{"formula": "electron-induced heterolytic cleavage RhI(CO)2 → Rh(CO)2⁺ + I⁻ in the gas phase", "xc": "CCSD(T)//ωB97X-D3(BJ)", "remark": "not checked against measurements; a ground state's spin is unsure", "thermodynamic threshold energy at 0 K [eV]": 7.54}
{"formula": "the gas-phase reaction As(OiPr)3 + NH3 → As(NH2)(OiPr)2 + iPrOH", "xc": "transition-state theory on CCSD(T)//PBE0-D3(BJ)", "remark": "not checked against measurements; the barrier from the reactants' complex may be much higher", "decadic logarithm of the rate per molecule (s⁻¹) at T = 200 °C with 100 Pa of the co-reactant": -10.2, "decadic logarithm of the rate per molecule (s⁻¹) at T = 300 °C with 100 Pa of the co-reactant": -8.0, "decadic logarithm of the rate per molecule (s⁻¹) at T = 400 °C with 100 Pa of the co-reactant": -6.5}
{"formula": "clean TiN(100) slab", "case": "Ga atom (bonded to 3 C, and to N of the surface) of intact adsorbed GaEt3, surface coverage 0.86 nm⁻²", "xc": "RPBE ΔSCF on r²SCAN+rVV10 geometries", "remark": "not checked against measurements; the hole is probably overscreened in this small cell", "core-level Ga 2p3/2 binding-energy shift (relative to Ga bonded to 3 C in gaseous GaEt3, after adding the adsorbate-free surface's work function) [eV]": -2.78}
{"formula": "polar orthorhombic (Pca21) HfO2 with Ce on 6.25% of the cation sites", "case": "clamped to the polar phase's (001) plane at -1% biaxial strain, in its own lowest orientation, one quasi-random Hf30Ce2O64 cell", "xc": "r²SCAN+rVV10", "volume/cation [Å^3]": 33.16, "mean polar displacement of the anions from their fluorite sites [Å]": 0.286, "average in-plane stress (positive = tensile, negative = compressive) [GPa]": -4.9}